Computed values

rhombohedral Y$_{4}$PtZn$_{2}$Al(11$\bar{2}$0) slab [R$\bar{3}$m], 5.0 Å film; r²SCAN; surface energy: 1.1 J/m2
rhombohedral Cd$_{2}$BiSbO$_{6}$ [R3]; revTPSS; hole mass (harmonic mean over directions): 2.097 m_e
wurtzite-stannite CZGS, Zn-site vanadium, 1 in 4; r²SCAN; net spin moment of the cell: 3 μB; largest spin moment on one atom: 2.374 μB
monoclinic NiAgCu$_{6}$ [Pm], neutral interstitial B atom ($\mathrm{B_{i}}$), 32-atom cell, from the pure elements; WC (remark: doubtful: it includes the strain energy of another functional's geometry); formation energy: 0.6 eV